Calculated properties

Crystal, Symmetry, Functional, Net moment [μB per atom]
hexagonal ScCo₅, "P6/mmm, #191", PBEsol, 1.1